{"compound": "tetragonal Rb2TeCl4Br2", "space_group": "I4/mmm", "system": "-0.8% uniaxial strain parallel to [110]", "method": "GLLB-SC", "calculated minimum direct energy gap [eV]": 3.933}
{"compound": "tetragonal Dy2SbO2", "space_group": "I4/mmm", "method": "PBEsol", "volume [Å³/atom]": 19.0}